Simulation summary

Ag2TiO3 [C2/m] by DD-r2SCANH with spin-orbit coupling => excess of the least direct gap over the band gap by DD-r2SCANH 0.05 eV
Li₃AgO₂ [No. 72] by DD-r2SCANH with spin-orbit coupling => excess of the least direct gap over the band gap by DD-r2SCANH 0.47 eV
corundum-type Mg4Ta2O9 [P-3c1] by DD-r2SCANH with spin-orbit coupling => excess of the least direct gap over the band gap by DD-r2SCANH 0.00 eV
K₄ZnBeO₄ [No. 23] by DD-r2SCANH with spin-orbit coupling => excess of the least direct gap over the band gap by DD-r2SCANH 0.18 eV
NaTl2ScF6 [Fm-3m] by DD-r2SCANH with spin-orbit coupling => excess of the least direct gap over the band gap by DD-r2SCANH 0.00 eV
chalcopyrite CdSiAs₂ by DD-r2SCANH with spin-orbit coupling => excess of the least direct gap over the band gap by DD-r2SCANH 0.00 eV
inverse perovskite LiSrH₃ by DD-r2SCANH with spin-orbit coupling => excess of the least direct gap over the band gap by DD-r2SCANH 1.16 eV
tetragonal NbO(PO₄) by DD-r2SCANH with spin-orbit coupling => excess of the least direct gap over the band gap by DD-r2SCANH 0.24 eV
Cu₂ZnGeO₄ [No. 13] by DD-r2SCANH with spin-orbit coupling => excess of the least direct gap over the band gap by DD-r2SCANH 0.11 eV
orthorhombic BeSiN₂ by DD-r2SCANH => excess of the least direct gap over the band gap by DD-r2SCANH 0.17 eV
MgZrTeO₆ [No. 150] by DD-r2SCANH with spin-orbit coupling => excess of the least direct gap over the band gap by DD-r2SCANH 0.10 eV
rock-salt MgO by DD-r2SCANH => excess of the least direct gap over the band gap by DD-r2SCANH 0.00 eV